Simulation summary

Cu₂WSe₅ [C2/m] by HSE06 -> calculated band gap 0.00 eV